* Li₂FeTeO₆ [P1]: hybrid DFT (HSE06) theoretical minimum direct energy gap 1.57 eV, theoretical electronic band gap Eg with SOC included 1.46 eV
* Y₂Pd₃ [Cmce]: DFT (r2SCAN) yttrium 4d density of states at the Fermi energy per eV per yttrium atom 0.67, palladium 4d density of states at the Fermi energy per eV per palladium atom 0.16